Calculated properties

TiVC2 (space group R-3m), temperature: 3200 / PET-MAD / thermal expansion anisotropy (α_max − α_min along the cell axes) from 300 K to 3200 K in MD with a universal potential 0.7 ×10⁻⁶ K⁻¹